magnesium gold antimonide (MgAuSb) [F-43m]
functional: r2SCAN+rVV10
density: 8.49 g/cm³
energy above competing phases: -69 meV/atom
cohesive energy: 3.27 eV/atom
states at Fermi level: 0.13 per eV per atom

Tl(OH)3 [R-3], start: r²SCAN
functional: G0W0@r2SCAN
least direct gap by G0W0 from r2SCAN: 2.80 eV
excess of the least direct gap over the band gap by G0W0 from r2SCAN: 0.20 eV